MoNbS₄, atomically thin sheet, +3% uniaxial strain in its plane, at right angles to a shortest lattice vector by GFN1-xTB (tight binding) => mean density of states in a window of roughly ±0.2 eV centred on EF 0.885 states/eV per atom, strain energy Es 5.741 meV per atom, uniaxial stress (tension positive) 1.827 N/m
NiAs-type PtSb (space group P6₃/mmc, no. 194) by WC => mean density of states in a window of roughly ±0.2 eV centred on EF 0.458 states/eV per atom, average band velocity magnitude at EF 7.578 10⁵ m/s